Calculated properties

Crystal  System  Method  Remark  E(parent bulk) − E(monoclinic P21/c bulk) [meV per cation]
freestanding HfO$_2$ membrane with (011) faces and 8 cation layers, derived from the polar oIII polymorph (Pca2_1)  polarization along c, 2 F⁻ adsorbed on the positive surface and 2 O replaced by F on the negative surface per 37 Å² cell  r2SCAN+rVV10  not checked against measurements  44.8
free-standing (100) slab of tetragonal (P42/nmc) Hf$_{0.5}$Zr$_{0.5}$O$_2$ with 8 cation layers  orientation referred to a 3.6 Å × 3.6 Å × 5.2 Å cell, cation planes alternately Hf and Zr, 3 surface O per 37 Å² on each face replaced with 2 F apiece  one-shot HSE06 on r2SCAN+rVV10 orbitals and geometries  not checked against measurements  125.5
a free-standing (110) film of 2 cation layers cut from tetragonal (P42/nmc) ZrO2  indexed on a 3.6 × 3.6 × 5.2 Å cell, bare, held to its symmetry  HSE06 on r2SCAN+rVV10 geometries  not checked against measurements  95.3